DFT results

SiC in P63mc, silicon vacancy in the silicon core of the 90° basal Shockley partial dislocation, 4H polytype, Burgers vector 1/3⟨1-100⟩, line along ⟨11-20⟩, glide plane (0001), core structure: glide set, with the single-period reconstruction, one defect per 12.3 Å of line
functional: HSE06 on r2SCAN geometries
remark: the same calculation in r2SCAN missed its lab check in Si; may include the metastable core's own relaxation; a neighbour fills the vacancy at the core or in the bulk
segregation energy to the dislocation with EF at VBM + 0.76 eV, sign chosen so that positive means attraction: 3.63 eV
segregation energy to the dislocation with EF at VBM + 2.61 eV, sign chosen so that positive means attraction: 3.84 eV

Si in Fd-3m, interstitial C at the 90° Shockley partial, Burgers vector 1/6⟨112⟩, line along ⟨110⟩, glide plane (111), core structure: glide set, with the double-period reconstruction, one defect per 15.4 Å of line
functional: DFT-r2SCAN
remark: this method missed its lab check
segregation energy to the dislocation with EF at VBM + 0.07 eV, sign chosen so that positive means attraction: 1.81 eV
segregation energy to the dislocation with EF at VBM + 0.59 eV, sign chosen so that positive means attraction: 1.86 eV

Mo in Im-3m, substitutional Cu on the Mo site at an edge dislocation with a ⟨100⟩ Burgers vector, b = ⟨100⟩, line direction ⟨011⟩, slip plane (011), defect spacing of 8.9 Å along the line
functional: RPBE on PBEsol geometries
remark: the same calculation in r2SCAN missed its lab check in other metals
defect–dislocation binding energy, positive for attraction: 1.48 eV

GaAs in F-43m, Cu interstitial at the Ga-core 90° Shockley partial dislocation, Burgers vector 1/6⟨112⟩, line along ⟨110⟩, glide plane (111), core structure: glide set, with the double-period reconstruction, one defect per 16.0 Å of line
functional: dielectric-dependent r2SCAN hybrid on r2SCAN geometries
remark: the same calculation in r2SCAN missed its lab check in Si; includes the potential of a charged line, which depends on the cell
defect–dislocation interaction energy at defect charge q = +1, with attraction counted as positive: 0.97 eV

Ge in Fd-3m, interstitial Cl at the 90° Shockley partial, Burgers vector 1/6⟨112⟩, line along ⟨110⟩, glide plane (111), core structure: glide set, with the double-period reconstruction, one defect per 16.1 Å of line
functional: HSE06 on r2SCAN geometries
remark: the same calculation in r2SCAN missed its lab check in Si; an electronic state is unsure
segregation energy to the dislocation with EF at VBM + 0.04 eV, sign chosen so that positive means attraction: 1.60 eV
segregation energy to the dislocation with EF at VBM + 0.61 eV, sign chosen so that positive means attraction: 2.12 eV

Rh in Fm-3m, Rh-site Mn impurity at the 60° dislocation (b = 1/2⟨110⟩), slip vector 1/2⟨110⟩ on (111), line sense along ⟨110⟩, one defect per 8.0 Å of dislocation length
functional: DFT-PBEsol
remark: the same calculation in r2SCAN missed its lab check in other metals
defect–dislocation binding energy, positive for attraction: 0.21 eV

Ru in P63/mmc, Ti on Ru's site at the basal ⟨a⟩ edge dislocation, Burgers vector 1/3⟨11-20⟩, line along ⟨1-100⟩, glide plane (0001), one defect per 9.3 Å of line
functional: DFT-PBEsol
remark: the same calculation in r2SCAN missed its lab check in other metals
defect–dislocation binding energy, positive for attraction: 1.14 eV